First-principles data

* AgSb(SO4)2 (#148), positive charge carriers (holes): r²SCAN with spin–orbit coupling S at carrier concentration 1e+18 cm⁻³ and T = 300 K 797 μV/K, S at carrier concentration 1e+19 cm⁻³ and T = 300 K 599 μV/K, S at carrier concentration 1e+20 cm⁻³ and T = 300 K 400 μV/K, S at carrier concentration 1e+21 cm⁻³ and T = 300 K 203 μV/K
* InSb3S6 (#11), conduction electrons: HSE06 with spin–orbit coupling S at carrier concentration 1e+18 cm⁻³ and T = 300 K -541 μV/K, S at carrier concentration 1e+19 cm⁻³ and T = 300 K -343 μV/K, S at carrier concentration 1e+20 cm⁻³ and T = 300 K -143 μV/K, S at carrier concentration 1e+21 cm⁻³ and T = 300 K -41 μV/K